DFT results

formation of B* and Me-amd* from BN(C(CH3)(NCH3))(CH3)* on the (10-11) facet of Ru, Me-amd: N,N'-dimethylacetamidinate; RPBE//rev-vdW-DF2 (remark: not checked against measurements); reaction energy E_rxn, non-interacting separate adsorbates 0.50 eV
ScBr3* + AlH2* → AlH2Br* + ScBr2* on Al3Sc(111) (Al/Sc termination); RPBE//rev-vdW-DF2 (remark: this method puts whole depositions too far uphill); reaction energy E_rxn, non-interacting separate adsorbates 0.97 eV
OH-containing amorphous SiO2 (OH/Si molar ratio 1/6, cell composition Si36O75H6), reaction Si-O + NH3 → Si-NH2 + H-O of one molecule with one Si-O bond, at one 1.61 Å bond picked as typical, with the attacked Si bonded to 4 O, and the leaving O to 2 Si at an angle of 156° to the bond; PBE0-D3(BJ) on r2SCAN+rVV10 geometries (remark: the same calculation in r2SCAN+rVV10 missed its lab check on reaction energies; the glass is a bond-switching model); E(product) − E(empty glass) − E(free molecule) 1.05 eV
Si(100)-(2×1) passivated with one H per dimer atom (two per dimer), etch step (*Ge)2(*GeH)SiH + F2(g) → (*Ge)(*GeH)SiHF + *GeF (F2 breaking the Si-Ge back bond; Ge in place of three of the site's Si neighbours), 1.18 nm² cell; r2SCAN+rVV10 (remark: not checked against measurements); energy change from the separated reactants to the product -6.28 eV
the reaction CH3CH2CH2* → CH3CHCH2* + H* on Al-terminated γ-TiAl(110); r2SCAN+rVV10//rev-vdW-DF2 (remark: not checked against measurements; the slab's lower magnetic state isn't used); reaction energy E_rxn, non-interacting separate adsorbates 0.00 eV
Cl–Si bond cleavage in adsorbed SiCl on Rh(211), leaving Cl* and Si*; rev-vdW-DF2 (remark: not checked against measurements); reaction energy E_rxn, non-interacting separate adsorbates -0.41 eV
bare platinum(111), reaction BuSH → C4H9S* + H* (by C-H scission; BuSH = butanethiol), 1.07 nm² cell; rev-vdW-DF2//r2SCAN+rVV10 (remark: not checked against measurements; its electronic state is in doubt); E(adsorbed products) − E(separated reactants), with the surface annealed -1.61 eV
reaction Ta(N(CH3)2)2* → Ta(N(CH3)2)* + N(CH3)2* on Si-terminated TaSi2(10-12); r2SCAN+rVV10//rev-vdW-DF2 (remark: this method puts whole depositions too far uphill); reaction energy E_rxn, non-interacting separate adsorbates -0.13 eV
reaction MoOCl4* + Si* → MoOCl3* + SiCl* on Mo/Si-terminated tetragonal MoSi2(110); rev-vdW-DF2 (remark: this method puts whole depositions too far uphill); reaction energy E_rxn, non-interacting separate adsorbates -0.33 eV
amorphous Hf2Si2O5N2, reaction Hf-N + NH3 → Hf-NH2 + H-N of one molecule with one Hf-N bond, lowest found in a search over such bonds; PBE0-D3(BJ) on r2SCAN+rVV10 geometries (remark: the same calculation in r2SCAN+rVV10 missed its lab check on reaction energies; a learned potential made the glass; the search is unsure in glasses with a metal; the attacked bond doesn't fully break); E(product) − E(empty glass) − E(free molecule) -1.55 eV
the reaction SiH3Cl* → SiH3* + Cl* on W(110); RPBE//rev-vdW-DF2 (remark: not checked against measurements); reaction energy E_rxn, non-interacting separate adsorbates -0.55 eV
reaction Ni(tmeda)(CH3)Cl* → Ni(tmeda)Cl* + CH3* on Al/Ni-terminated NiAl(110), tmeda: tetramethylethylenediamine; RPBE//rev-vdW-DF2 (remark: this method puts whole depositions too far uphill; a bond is so stretched that an adsorbate may be little more than its pieces); reaction energy E_rxn, non-interacting separate adsorbates -0.35 eV
chlorine-passivated Si0.5Ge0.5(100)-(2×1) surface with a single Cl on every dimer atom, reaction AsH3 → AsH2* + H*, 1.22 nm² cell; optB88-vdW//r2SCAN+rVV10 (remark: not checked against measurements; one random arrangement of the alloy); ΔEr for forming the adsorbed products from the non-interacting reactants 0.21 eV
reaction Ir(acac)(CO)2* → Ir(CO)2* + acac* on Al/Ir-terminated IrAl(110), acac: acetylacetonate; optB88-vdW//rev-vdW-DF2 (remark: this method puts whole depositions too far uphill); reaction energy E_rxn, non-interacting separate adsorbates -0.51 eV
Cl atom transfer from adsorbed SiCl2OH to the Si-terminated (112) surface of tetragonal WSi2, leaving SiClOH*; rev-vdW-DF2 (remark: not checked against measurements); reaction energy E_rxn, non-interacting separate adsorbates -0.27 eV
scission of surface-bound Al(CH2CHCH2)(C2H5) into surface-bound Al(CH2CHCH2) and C2H5 on the Al/Co termination of CoAl(110); optB88-vdW//rev-vdW-DF2 (remark: this method puts whole depositions too far uphill); reaction energy E_rxn, non-interacting separate adsorbates 0.33 eV
the reaction cyclo[C(CH2CH3)(SiI2)CHCHCHCH]* → (EtCp)* + SiI2* on Ni/Si-terminated NiSi(111); RPBE//rev-vdW-DF2 (remark: not checked against measurements; the surface itself rearranges; a bond is so stretched that an adsorbate may be little more than its pieces); reaction energy E_rxn, non-interacting separate adsorbates -0.81 eV
bare Cu(111), reaction Ru(tmm)(CO)3 → Ru(tmm)(CO)2* + CO* (Ru(tmm)(CO)3 = tricarbonyl(trimethylenemethane)ruthenium) at a full inhibitor layer of methanethiol (bound by MeSH → CH3S* + ½ H2; 6.1 per nm²), less one molecule per cell,, 1.48 nm² cell; rev-vdW-DF2//r2SCAN+rVV10 (remark: not checked against measurements; a spectator ligand has slipped on or left its metal; the inhibitors move aside, over an unknown barrier); ΔEr for forming the adsorbed products from the non-interacting reactants 1.03 eV
the reaction AlBrI3* → AlI3* + Br* on Al-terminated Al3Ta(110); optB88-vdW//rev-vdW-DF2 (remark: this method puts whole depositions too far uphill; a bond is so stretched that an adsorbate may be little more than its pieces); reaction energy E_rxn, non-interacting separate adsorbates -0.62 eV
reaction Zr(Cp)* → Zr(cyclo[CCHCHCHCH])* + H* on Si-terminated ZrSi2(021) (axes c < a < b); optB88-vdW//rev-vdW-DF2 (remark: this method puts whole depositions too far uphill); reaction energy E_rxn, non-interacting separate adsorbates 0.43 eV
reaction Co(Me-amd)* → Co(CH3NC(CH3)NCH2)* + H* on Co/Si-terminated CoSi(100), Me-amd: N,N'-dimethylacetamidinate; r2SCAN+rVV10//rev-vdW-DF2 (remark: this method puts whole depositions too far uphill; the energy of spin polarization is rev-vdW-DF2's; the slab's lower magnetic state isn't used); reaction energy E_rxn, non-interacting separate adsorbates 0.46 eV
hydrogenated amorphous silicon, with 10% H (modelled as H12Si108), reaction Si-Si + H2O → Si-OH + H-Si of one molecule with one Si-Si bond, at one 2.35 Å bond picked as typical, with the attacked Si bonded to 4 Si, and the leaving Si to 4 Si at angles of 98°, 100° and 102° to the bond; r2SCAN+rVV10 (remark: this method missed its lab check on reaction energies; a learned potential made the glass; some cells of the glass have a lower form); E(product) − E(empty glass) − E(free molecule) 0.60 eV
bond scission of adsorbed Al(C2H5)3Cl that gives Al(C2H5)2Cl* and C2H5* on the Al-terminated (110) surface of Al3Ti; optB88-vdW//rev-vdW-DF2 (remark: this method puts whole depositions too far uphill); reaction energy E_rxn, non-interacting separate adsorbates -0.21 eV
reaction Al(iPr-amd)Cl2* → Al(iPr-amd)Cl* + Cl* on Al-terminated θ-CuAl2(001), iPr-amd: N,N'-diisopropylacetamidinate; r2SCAN+rVV10//rev-vdW-DF2 (remark: this method puts whole depositions too far uphill); reaction energy E_rxn, non-interacting separate adsorbates 0.17 eV
step in which adsorbed CH3OH and adsorbed I react to give adsorbed CH3O and adsorbed HI on Mo(110); rev-vdW-DF2 (remark: not checked against measurements); reaction energy E_rxn, non-interacting separate adsorbates 0.87 eV
the reaction SiClI* → SiI* + Cl* on Si-terminated C49-TiSi2(021) (axes a < c < b); r2SCAN+rVV10//rev-vdW-DF2 (remark: not checked against measurements); reaction energy E_rxn, non-interacting separate adsorbates -0.76 eV
OH-terminated amorphous SiO2 (4.1 OH nm⁻²), reaction [C4H10O3P]* + Mo(CO)6 → [C4H10O3P]Mo(CO)5* + CO at a full inhibitor layer of butylphosphonic acid (bound by BuPO3H2 + OH* → PC4H10O3* + H2O; 3.4 per nm²), less one molecule per cell,, 1.45 nm² cell; optB88-vdW//r2SCAN+rVV10 (remark: not checked against measurements; one patch of a glass that a learned potential made; the slab has a lower form); ΔEr for forming the adsorbed products from the non-interacting reactants -0.43 eV
amorphous organosilicate dielectric (SiCOH) averaging 0.67 methyl groups per silicon atom (simulated as Si27C18O45H54), reaction Si-CH3 + HF → Si-F + CH4 of one molecule with one Si-CH3 bond, at one 1.83 Å bond picked for a low transition state, with the attacked Si bonded to 3 O and 1 C, and the leaving C to 3 H and 1 Si at angles of 110°, 111° and 113° to the bond; r2SCAN on r2SCAN+rVV10 geometries (remark: the same calculation in r2SCAN+rVV10 missed its lab check on reaction energies; the glass is a bond-switching model); overall reaction energy from the separated molecule and glass to the reacted glass and gaseous by-product (negative if exothermic) -1.68 eV
reaction Mo((CH3)3CN)* → Mo* + (CH3)3CN* on Mo/N-terminated β-Mo2N(001); r2SCAN+rVV10//rev-vdW-DF2 (remark: this method puts whole depositions too far uphill; the program warned about an electronic state); reaction energy E_rxn, non-interacting separate adsorbates 0.53 eV
amorphous MoO3 with an OH density of 4.1 nm⁻², as a model of native Mo oxide, reaction Hf(NMe2)4 → Hf(NMe2)3* + NMe2* (Hf(NMe2)4 = tetrakis(dimethylamido)hafnium), 1.46 nm² cell; optB88-vdW//r2SCAN+rVV10 (remark: not checked against measurements; one patch of a glass that a learned potential made); ΔEr for forming the adsorbed products from the non-interacting reactants -3.20 eV
the reaction NH2* + O* → NH* + OH* on Si-terminated NiSi2(111); r2SCAN+rVV10//rev-vdW-DF2 (remark: not checked against measurements); reaction energy E_rxn, non-interacting separate adsorbates 0.20 eV
clean GaAs (110), reaction In(CH3)3(g) → In(CH3)2* + CH3* (dissociative adsorption; In(CH3)2 goes to the As atom and CH3 to the Ga atom) at two top atoms that surface each other across a trough (bare Ga and bare As), 1.35 nm² cell; ωB97M-V//r2SCAN+rVV10 (remark: not checked against measurements); energy change on going from the separated reactants to the product -1.45 eV